Within BEEF-vdW, orthorhombic MgLuNO in Pmma is found to have a me* of 0.29 m_0.